Simulation summary

At the r²SCAN level, the Mn-In-Al compound Mn5InAl4 (space group P4/mmm) (remark: doubtful: it includes the strain energy of another functional's geometry) shows an energy of formation of -0.21 eV/atom.